[DFT (PBEsol)] Pt2Ge [P-62m], on the lattice of Ni2Ge: density of states within about 0.2 eV of the Fermi level = 0.195 states/eV per atom